{"formula": "hexagonal La2O3", "sg": "P-3m1", "case": "Ru_i migration, singly positive, unpaired electrons: 1", "xc": "DFT-HSE06", "energy barrier for migration within the (0 0 1) plane [eV]": 1.94}
{"formula": "RbF·H2O(011) surface", "sg": "Pnma", "case": "H termination above O, H and Rb, from the bulk band edges", "xc": "DFT-HSE06", "EA [eV]": -0.37}
{"formula": "3C-SiC", "sg": "F-43m", "case": "boron at the silicon position", "xc": "DFT-HSE06", "remark": "at or just beyond a band edge in HSE06", "(+/0) CTL above the VBM [eV]": 0.01, "donor ionization energy (+/0) [eV]": 2.22}
{"formula": "hexagonal PtSn(0001) surface", "case": "a half layer of Pt termination above Sn", "xc": "DFT-r2SCAN", "vacuum work function [eV]": 4.26}
{"formula": "CaAl2O(BO3)2", "sg": "R-3c", "case": "Si on B's site, in the growth that favours it most", "xc": "r2SCAN with HSE06 band edges", "E_f(q = +1, E_F = E_VBM) [eV]": -1.00, "E_f(q = 0, E_F = E_VBM) [eV]": 2.17, "E_f(q = -1, E_F = E_VBM) [eV]": 6.94}
{"formula": "C22H18CuN10O14S4(001) surface", "sg": "P-1", "case": "H (out of COH) termination above a half layer of C, H (out of NH), NH, a half layer of C, N (out of ON), H, H (out of OH) and H, from the bulk band edges", "xc": "r2SCAN+rVV10", "valence band maximum below the vacuum level [eV]": 6.23}
{"formula": "Ag2Zr(SeO3)2F2", "sg": "Cmce", "case": "antisite zirconium on the silver sublattice, site 8d at 0.22 0 0, in equilibrium with the phases into which the crystal would decompose", "xc": "r2SCAN with HSE06 band edges", "remark": "further charges may be stable", "E_f(q = +3, E_F = E_VBM) [eV]": -1.00, "E_f(q = +2, E_F = E_VBM) [eV]": 0.34, "E_f(q = +1, E_F = E_VBM) [eV]": 1.78}
{"formula": "Ta3B2", "sg": "P4/mbm", "case": "dilute Al solute", "xc": "DFT-r2SCAN", "remark": "it replaces Ta", "ΔH_soln (at solute saturation) [eV]": 1.22, "volume change of the host lattice [Å³ per solute atom]": -3.1}
{"formula": "cubic GaAs", "case": "complex formed by nitrogen at the arsenic position and zinc at the gallium position", "xc": "DFT-HSE06", "E_bind for N_As^0 + Zn_Ga^- → (N_As-Zn_Ga)^- (positive if bound) [eV]": 0.26}
{"formula": "β-Zn2P2O7", "sg": "C2/m", "case": "sulfur at the oxygen position, site 8j at 0.22 0.15 0.22", "xc": "DFT-HSE06", "(2+/0) CTL above the VBM [eV]": 1.49, "(2+/0) CTL below the CBM [eV]": 4.44, "(0/2-) CTL above the VBM [eV]": 5.04, "(0/2-) CTL below the CBM [eV]": 0.89}
{"formula": "Zn3TeS2", "sg": "Cc", "case": "aluminum at the zinc position, site 4a at 0 0.08 0, in the growth that favours it most", "xc": "r2SCAN with HSE06 band edges", "remark": "further charges may be stable", "ΔH_f (E_F = E_VBM + E_g/2) [eV]": 0.11}
{"formula": "alpha-HgS", "case": "fluorine at the sulfur position", "xc": "DFT-HSE06", "(+/-) CTL above the VBM [eV]": 1.51, "(+/-) CTL below the CBM [eV]": 0.75}
{"formula": "BaGeTeO6", "sg": "P312", "case": "interstitial H", "xc": "r2SCAN with HSE06 band edges", "(+/-) CTL above the VBM [eV]": 4.05, "(+/-) CTL below the CBM [eV]": 0.97}
{"formula": "Ti2O(PO4)2", "sg": "P-1", "case": "Ga on Ti's site, site 2i at 0.14 0.38 0.31", "xc": "r2SCAN with HSE06 band edges", "remark": "further charges may be stable", "emission linewidth at room temperature for electron capture by the 0 charge state [eV]": 0.85}
{"formula": "Sc2Rh5ZnB2", "sg": "P4/mbm", "case": "dilute O solute on B's site", "xc": "DFT-r2SCAN", "ΔH_soln (at solute saturation) [eV]": 4.48, "volume change of the host lattice [Å³ per solute atom]": 4.1}
{"formula": "CaSn4Te5(110) surface", "sg": "I4/mmm", "case": "CaSn4Te5 termination above CaSn4Te5", "xc": "r2SCAN+rVV10", "outward shift δz of outer Ca atoms with respect to mid-slab [Å]": -0.11, "outward shift δz of outer Sn atoms with respect to mid-slab [Å]": -0.14, "outward shift δz of outer Te atoms with respect to mid-slab [Å]": 0.00}